DD-PBE0 run on NaRb2TlI6 (R-3) finished: calculated E_gap = 1.67 eV
LDA run on VSi2 (Fddd), (100)-plane biaxial strain: -1% finished: calculated E_gap = 0.00 eV [measured: unstrained VSi2 (P6222): band gap 0 eV (a metal, no gap)]
HSE06 run on NbFe2In (Fm-3m), (110)-plane biaxial strain: -1% finished: calculated E_gap = 1.29 eV
PBEsol run on TaRuAl (I4mm) finished: calculated E_gap = 0.00 eV
HSE06 run on Cd4Bi (P-3m1), at the lattice parameters of In4Bi finished: calculated E_gap = 0.00 eV
r2SCAN run on CuCdAlTe3 (Cm) finished: calculated E_gap = 0.95 eV
r²SCAN+SOC run on Ta3In (Pm-3n), at 6 GPa finished: calculated E_gap = 0.00 eV
r²SCAN+SOC run on CsNa2SbS4 (I-42m) finished: calculated E_gap = 2.80 eV